First-principles data

| Formula | Space group | Case | experimental value | Theory | Calculated largest energy gap near the Fermi level [eV] | Calculated ε(lowest unoccupied) − ε(highest occupied) [eV] |
|---|---|---|---|---|---|---|
| Si | P21/m | Al substituting for Si (site 7 of 9), 1 in 36 | undoped Si (Fd-3m): band gap 1.1 eV (bulk) | HSE06 | 0.905 | 0.000 |